Calculated properties

HP3-S2Si, under 6 GPa by MS1 -> hole mass (harmonic mean over directions) 1.027 m_e
O6Si2Ti [C222, no. 21] by r2SCAN meta-GGA -> hole mass (harmonic mean over directions) 2.102 m_e